Computed values

PBEsol on r²SCAN+rVV10 geometries run on Zr-substituted rutile TiO₂ (1 Zr_Ti per 8-f.u. cell), (110) film at -2% biaxial strain, space group Imm2, the ideal rutile cell's axes a ≤ b (remark: not checked against measurements; for one orientation of the dopants) finished: avg. O Born effective charge (BEC, aa component) = -3.03 e, avg. O Born effective charge (BEC, bb component) = -3.03 e, average dynamical effective charge of oxygen in the c direction = -3.68 e
LDA on r²SCAN+rVV10 geometries run on shorted FeCAP made of (001)-oriented Pca21 ZrO₂ and (111)-oriented, titanium-terminated TiN electrodes, tFE = 6 cation layers, B1-TiN strained to the FE lattice, abrupt monodomain model, P vs. cubic fluorite (remark: not checked against measurements; the film is so thin that its interfaces distort its middle; a band edge may be pinned at the Fermi level) finished: out-of-plane electric field in the film (negative when opposite to the polarization) = -1.8 MV/cm
r²SCAN molecular dynamics run on Si (space group Fd3̄m), recoil event initiated on the silicon sublattice, 144-atom cell, T = 0 K, struck atom bound to 4 Si atoms, initial momentum tilted about 3° from [311] and 32° from the direction of a bonding partner, Si atom 2.0 Å forward along the recoil axis at a lateral offset of 1.2 Å (remark: not checked against measurements; the damage lies in a narrow window, as a stronger kick left none; may be too low, as the damage wasn't relaxed) finished: TDE for any surviving defect = 11.4 eV
RPBE on rescaled rev-vdW-DF2 geometries run on Ni substituted for one Mo atom 4.6 Å beneath the Mo/Si-terminated tetragonal MoSi₂(110) surface (remark: the same calculation in rev-vdW-DF2 missed its lab check on pure metals) finished: substitutional formation energy referenced to ferromagnetic solid Ni and to solid Mo = 2.08 eV
r²SCAN ΔSCF run on InGaZnO₄ with an amorphous structure, In atom (with a share of the trapped electrons; neighbours O at 2.10, 2.30 and 2.34 Å; nearest metal In at 2.82 Å; 2.56 Å from the defect) at interstitial H (charge -1; as a hydroxyl; nearest metals In at 2.5 Å, In at 2.5 Å, In at 2.6 Å, Zn at 2.9 Å and Ga at 3.1 Å) (remark: not checked against measurements; a learned potential made the glass; metals trap two of the electrons, and in HSE06 such forms are almost never as stable as charge +1; includes a lasting rearrangement of the glass; without the cell's charged background, about 0.2 eV higher per unit of positive charge) finished: ΔEB(In 3d) with respect to the pristine-film In average = -0.04 eV
DFT (PBEsol) run on wz-AlN with Zr and compensating vacancies on 6.25% and 2.08% of the cation lattice sites, respectively, (0001) film, -1% biaxial strain, one Al₄₄Zr₃N₄₈ SQS, single-domain (remark: not checked against measurements) finished: stress-form piezoelectric constant (e33) = 2.12 C/m2, stress-form piezoelectric constant (e31) = -0.71 C/m2, stress-form piezoelectric constant (e15) = -0.38 C/m2, e31,f = -1.48 C/m2
r²SCAN-D4//ωB97X-D3(BJ) run on gaseous ReOBr, name: bromooxorhenium (remark: not checked against measurements) finished: first vertical ionization energy = 8.68 eV, adiabatic IE = 8.66 eV, VEA = 1.71 eV, electron affinity (adiabatic) = 1.97 eV
transition-state theory on optB88-vdW//r²SCAN+rVV10 run on a-HfO₂ (F coverage: 6.7 nm⁻²), reaction F* + BuSH → SBu* + HF (BuSH = butanethiol), 1.19 nm² periodic slab, gas held at 10 Pa (remark: r2SCAN+rVV10 missed its lab check on sticking probabilities; includes a rearrangement of the surface; one patch of a glass that a learned potential made; the slab has a lower form) finished: Arrhenius Ea of the reaction from the adsorbed state at 250 °C = 1.58 eV, log10(k/s⁻¹) from the adsorbed state at 250 °C = -2.5
ωB97M-V//ωB97X-D3(BJ) run on gaseous OsS2, name: osmium disulfide (remark: not checked against measurements; not a one-electron transition, so may not be a spectrum's first strong band) finished: vertical detachment energy of the anion = 3.32 eV
r²SCAN+rVV10 run on SiMe4 adsorbed on bare AlN(10-10), coverage 1.08 per nm², intact (remark: at best metastable, as a reacted form is lower in r2SCAN+rVV10) finished: net QTAIM charge of the adsorbate = -0.10 e, ΔE_vac on adsorption = -0.96 eV
r²SCAN-D4//ωB97X-D3(BJ) run on the reactant complex of the gas-phase abstraction Cu(iPr-amd) + OH → Cu(CH3CH(CH3)NC(CH3)NC(CH3)CH3) + H2O, doublet; iPr-amd: N,N'-diisopropylacetamidinate (remark: not checked against measurements) finished: 298 K enthalpy referenced to the isolated reactants = -324.8 kJ/mol
rev-vdW-DF2//r²SCAN+rVV10 run on SiMe3F adsorbed on amorphous Al2O3 with 7.2 OH per nm², coverage 0.90 per nm², intact (remark: not checked against measurements; one small patch, and a learned potential made the glass; the surface is metastable, as it has a lower form) finished: Ead (negative values indicate attraction to the surface) = -0.71 eV